## amorphous InGaZnO4 with a surface OH density of 6.9 nm⁻², F atom (bonded to Si; F-Si 1.63 Å; one of 2 alike) of intact adsorbed SiF4, θ = 0.86 nm⁻²
r²SCAN ΔSCF on r²SCAN+rVV10 geometries results
remark: its lab check passed, but had no case like this; one small patch, and a learned potential made the glass; the surface is metastable, as it has a lower form; a bond of the surface opens
BE(F 1s) relative to E_vac of the surface prior to adsorption (single-line experimental calibration): 690.55 eV

## half-monolayer (2×1) phase of O in triply coordinated sites on Mo(110), F atom (in F3Si; bonded to Si; one of 3 alike) of reacted SiF4 (split into F3Si (on O) and F (on Mo)), θ = 0.89 nm⁻²
r²SCAN ΔSCF on r²SCAN+rVV10 geometries results
remark: its lab check passed, but had no case like this; other products may be lower
F 1s core-level binding energy (CLBE, Fermi-level reference, aligned to one measured peak): 687.25 eV

## α-cristobalite SiO2(101) with 2.4 OSiMe3 and 2.4 OH per nm², F atom (bonded to Si of the surface) of reacted XeF2 (split into Xe (with no bond to the surface), F (on Si) and CH3F (with CH3 from the slab, with no bond to the surface)), coverage 0.61 per nm²
r²SCAN ΔSCF on r²SCAN+rVV10 geometries results
remark: its lab check passed, but had no case like this; one of several forms of this termination; other products may be lower
BE(F 1s) relative to E_vac of the surface prior to adsorption (single-line experimental calibration): 691.24 eV

## amorphous Al2O3 with 7.2 F per nm², F atom (bonded to Xe, and to Al of the surface) of intact adsorbed XeF2, coverage 0.90 per nm²
r²SCAN ΔSCF on r²SCAN+rVV10 geometries results
remark: its lab check passed, but had no case like this; one small patch, and a learned potential made the glass; the surface is metastable, as it has a lower form; at best metastable, as a reacted form is lower; less sure, as electrons probably drifted into a level that the hole pulls down
BE(F 1s) relative to E_vac of the surface prior to adsorption (single-line experimental calibration): 692.72 eV

## hydroxylated anatase TiO2(001), with 4.7 terminal OH per nm², F atom (in F5Mo; bonded to Mo; one of 3 alike) of reacted MoF6 (split into F5MoO (with O from the slab, on Ti) and F (on Ti)), coverage 0.78 per nm²
r²SCAN ΔSCF on r²SCAN+rVV10 geometries results
remark: its lab check passed, but had no case like this; the real surface's full reconstruction is left out; other products may be lower; less sure, as electrons probably drifted into a level that the hole pulls down
BE(F 1s) relative to E_vac of the surface prior to adsorption (single-line experimental calibration): 691.49 eV

## fluorinated monoclinic HfO2(-111), with 18.3 F per nm², surface F atom (bonded to 2 Hf; 0.5 Å below the adsorbate-free surface's top heavy atom) beside intact adsorbed SiMe3(NMe2), coverage 0.76 per nm²
HSE06 ΔSCF on r²SCAN+rVV10 geometries results
remark: its lab check passed, but had no case like this; the surface is metastable, as it has a lower form; a bond of the surface opens
BE(F 1s) relative to E_vac of the surface prior to adsorption (single-line experimental calibration): 691.92 eV

## bare monoclinic-phase ZrO2 (-111) substrate, F atom (bonded to Zr of the surface) of reacted WF6 (split into F5W (on O and Zr) and F (on Zr)), θ = 0.75 nm⁻²
r²SCAN ΔSCF on r²SCAN+rVV10 geometries results
remark: its lab check passed, but had no case like this; other products may be lower
BE(F 1s) relative to E_vac of the surface prior to adsorption (single-line experimental calibration): 688.52 eV

## clean (100) surface of TiN, F atom (in C4F6; bonded to C; F-C 1.35 Å; one of 2 alike) of reacted octafluorocyclobutane (split into C4F6 (on Ti) and 2 × F (on Ti)), θ = 0.86 nm⁻²
r²SCAN ΔSCF on r²SCAN+rVV10 geometries results
remark: its lab check passed, but had no case like this; other products may be lower; a charge-transfer final state, so the main line may lie higher
F 1s core-level binding energy (CLBE, Fermi-level reference, aligned to one measured peak): 688.87 eV